1. GaAs(110) surface with each top-layer Ga capped by one OH and each top-layer As by one H, band of the torsion of OH bonded to Ga (mixed with the skeletal bend at Mo bonded to Cl and three O; the 3rd highest in wavenumber of 3 such; one mode per cell) at the reacting site after the step O-H* + MoO2Cl2 → O-MoO2Cl* + HCl, in-plane cell area of 1.4 nm²: DFT (PBEsol) (remark: not checked against measurements; the product may have lower forms; less sure, as it couples to atoms that were held; rough, from few k-points) integrated IR absorption intensity per cell, summed over both in-plane polarisations 100 km/mol
2. amorphous indium gallium zinc oxide with an atomic ratio of In:Ga:Zn = 4:1:1, O atom (bonded to 3 In and 1 Zn at 1.97 to 2.29 Å), no defects, quench #6: HSE06 on r²SCAN geometries (remark: such values missed their lab check; a learned potential made the glass) electric quadrupole coupling constant C_Q of the O-17 nucleus -2.53 MHz
3. tetragonal ordered Ga₀.₅Al₀.₅Sb in P-4m2, point defect Ge_Sb, ordered alloy, chemical potentials referenced to the elemental phases: rev-vdW-DF2 with HSE06 band edges (remark: not checked against measurements) formation energy (E_F = E_g/2) 0.31 eV, most stable charge state with the Fermi level at midgap -1 e
4. hydroxylated (-111)-oriented monoclinic HfO₂ surface with 2.3 × 10¹⁴ terminal and 2.3 × 10¹⁴ bridging OH per cm², band of the O-H stretch of hydrogen-bonded OH bonded to two Hf (one mode per cell) at the reacting site before the step O-H* + AlEt3 → O-AlEt2* + C2H6, in-plane cell area of 1.3 nm²: DFT (PBEsol) (remark: not checked against measurements) IR intensity per cell with the field normal to the surface 47 km/mol
5. a single Sb adatom on monolayer MoSe2: r²SCAN+rVV10 (remark: not checked against measurements) adatom adsorption energy, E_ads = E(slab+atom) − E(slab) − E(atom) -0.286 eV
6. gaseous W(NH2)3Cl2: ωB97X-D3(BJ) μ_tot 5.92 D
7. bare Mo(110), band of the B-Cl stretch of Cl bonded to B and Mo (mixed with the symmetric Mo-B stretch of B bonded to two Cl and three Mo; one mode per cell) at the reacting site after the step BCl3 → BCl2* + Cl*, 1.1 nm² cell: DFT (PBEsol) (remark: the product may have lower forms) mean bond distance of the stretching bonds 1.846 angstrom
8. amorphous indium gallium zinc oxide with an atomic ratio of In:Ga:Zn = 5:1:3, O atom (bonded to 3 In and 1 Zn; 3.40 Å from the defect) at an O vacancy with one H 3.8 Å away (charge -1; as H on metal; the missing O was bonded to 1 Ga and 2 Zn; the metals nearest to the vacant site are In at 1.6 Å, In at 1.8 Å, Zn at 1.9 Å, Zn at 3.5 Å and In at 3.6 Å): DFT (r2SCAN) (remark: such values missed their lab check; a learned potential made the glass; it may ionize in a larger cell; metals trap two of the electrons, and in HSE06 such forms are almost never as stable as charge +1) electric quadrupole coupling constant C_Q of the O-17 nucleus 1.77 MHz, η_Q 0.14
9. gas-phase dissociative electron attachment e⁻ + LaCl2(OSiMe3) → LaCl(OSiMe3) + Cl⁻: B2GP-PLYP-D3(BJ)//ωB97X-D3(BJ) (remark: not checked against measurements) minimum energy thermochemically required for the reaction at 0 K 1.71 eV
10. corundum (Al₂O₃), point defect Nb_Al, charge 0, spin 1, about C3 symmetry, nucleus: Al with 6 O at 1.82 to 1.99 Å, 3.24 Å from the atom with the most spin, mean of 3 alike: DD-PBE0 on HSE06 geometries ²⁷Al C_Q -3.56 MHz, atomic spin population (Voronoi partitioning) 0.004 electrons
11. amorphous phase of Hf₂Si₂O₅N₂, reaction Si-O + HCl → Si-Cl + H-O of one molecule with one Si-O bond, at one 1.7 Å bond picked as typical, with the attacked Si bonded to 3 O and 1 N, and the leaving O to 2 Si and 1 Hf at angles of 121° and 127° to the bond, before the molecule comes: r²SCAN+rVV10 (remark: a learned potential made the glass) partial charge of the attacked silicon from Bader analysis 3.20 e, Bader effective charge of the departing O atom -1.63 e
12. wet etching of the Si-B bond of SiF₃-BH₃⁻ by HF₂⁻ (cluster model of B-doped silicon), with 3 extra explicit water molecules and 1 M etchant, via an associative route: LC-ωPBE-D3(BJ)/SMD//B3LYP-D4 (remark: this method missed its lab check; continuum solvation is poor at so high a charge) Gibbs free energy of the product complex relative to the separated reactants at 25 °C -76.2 kJ mol⁻¹
13. α-cristobalite SiO₂(101) slab bearing 4.9 single silanols (≡Si-OH) per square nanometer of surface, band of the umbrella of CH3 bonded to C (mixed with the wag of CH2 bonded to C and N; 2 modes per cell) at the reacting site after the step O-H* + SiMe3(NEt2) → O-SiMe2(NEt2)* + CH4, in-plane cell area of 1.6 nm²: rev-vdW-DF2 (remark: such values missed their lab check in r2SCAN+rVV10; the product may have lower forms) intensity-weighted band center in the harmonic approximation 1360 cm^-1
14. amorphous In-Ga-Zn oxide (In:Ga:Zn = 2:3:1), In atom (bonded to 6 O at 2.08 to 2.41 Å) (the lower in coupling of 2 such), defect-free, quenched sample 5: DFT (r2SCAN) (remark: such values missed their lab check, which had only other elements; a learned potential made the glass) ¹¹⁵In NMR quadrupolar coupling parameter C_Q -255 MHz, η_Q 0.75
15. H at a subsurface interstitial site of the Si/Ti-terminated Ti₅Si₃(0001) surface, least strongly bound atom of the H adlayer (10.4 nm⁻², 5 per cell), lowest-energy site at a depth of 2.15 to 4.3 Å, other adatoms remaining on the surface: BEEF-vdW on rescaled rev-vdW-DF2 geometries (remark: the same calculation in rev-vdW-DF2 missed its lab check on pure metals) energy relative to the H adatom -0.40 eV
16. bixbyite In2O3 in Ia-3, Al on In's site next to N on O's site, charge +2, spin 1/2, on the In site with 6 O at a mean 2.19 Å, about C1 symmetry, nucleus: N with 1 O at 1.37 Å, 1 Al at 1.91 Å and 1 In at 2.53 Å, part of the defect and with the most spin: hybrid DFT (HSE06) l = 1 component of the spin population in the atom's PAW sphere 0.465 electrons
17. diamond cubic Si, As_Si–Nᵢ pair, total spin moment of 0 μB in the +2 charge state and 1 μB in the +1 charge state: DFT (r2SCAN) (remark: one charge is never the lowest (negative U); the pair isn't bound at some charges; one charge would lose its carrier to a band; this method missed its lab check) E(2+/1+) - E_VBM -0.03 eV, E_CBM - E(2+/1+) 0.80 eV
18. wurtzite AlN in P63mc, Ru on Al's site, charge -1, spin 1, about C3v symmetry, nucleus: Al with 4 N at 1.86 to 1.93 Å, 3.21 Å from the atom with the most spin, mean of 3 alike: hybrid DFT (HSE06) (remark: the ground state is unsure) ²⁷Al C_Q 4.71 MHz, quadrupolar asymmetry parameter η_Q 0.82, atomic spin population (Voronoi partitioning) 0.003 electrons, PAW-sphere s spin population of the atom 0.001 electrons, l = 1 component of the spin population in the atom's PAW sphere 0.001 electrons
19. amorphous In-Zn oxide (In:Zn = 1:2), O atom (bonded to 1 In and 3 Zn at 1.96 to 2.09 Å), defect-free, quenched sample 4: DFT (r2SCAN) (remark: such values missed their lab check; a learned potential made the glass) electric quadrupole coupling constant C_Q of the O-17 nucleus 1.82 MHz, η_Q 0.33
20. gas-phase dissociation SbH(iPr)2⁺ → Sb(iPr)2 + H⁺: ωB97M-V//ωB97X-D3(BJ) (remark: not checked against measurements) D(0 K) 8.51 eV
21. zinc-blende CdTe, point defect F_Te: r²SCAN+rVV10 fluorine Bader net charge at a total defect charge of +1 -0.78 e, fluorine Bader net charge at a total defect charge of -1 -0.82 e
22. the reaction SiH2Cl2* → SiH2Cl* + Cl* on Si-terminated CoSi2(111) precovered with 5.4 Co per nm², 1.12 nm² cell: RPBE//rev-vdW-DF2 (remark: not checked against measurements; an adsorbed state may be short-lived; it may split as it lands) reaction energy relative to isolated adsorbed species, without coadsorbate interactions -0.25 eV
23. P on Ti's site in amorphous Ti38B25N37, mean over sites: DFT (r2SCAN) (remark: not checked against measurements; a learned potential made the glass; only 1 site gave a value; sites were chosen for an easy hop of the host's atom) attractive interaction energy with a neighbouring Ti vacancy (negative if repulsive) 0.92 eV, activation energy offset from titanium self-diffusion by vacancy hopping (migration energy difference minus vacancy binding energy) -0.16 eV
24. amorphous indium gallium zinc oxide with an atomic ratio of In:Ga:Zn = 1:2:1, Ga atom (neighbours O at 1.82, 1.87, 1.99, 2.01 and 2.03 Å; nearest metal In at 3.12 Å; 2.8 Å from the defect) at interstitial H (charge +1; as a hydroxyl; nearest metals Zn at 2.3 Å, In at 2.4 Å, Ga at 2.6 Å, In at 2.6 Å and Ga at 2.8 Å): HSE06 ΔSCF on r²SCAN geometries (remark: not checked against measurements; a learned potential made the glass; without the cell's charged background, about 0.2 eV higher per unit of positive charge) gallium 2p core-level binding energy minus its mean value in the film without defects 0.11 eV